Computed values

formula  space group  theory  cell volume per atom [Å³/atom]
YSc4N5 (yttrium scandium nitride)  I4/m, tetragonal  DFT (PBEsol)  12
C15 Al2Sc  Fd-3m, cubic  DFT-LDA  17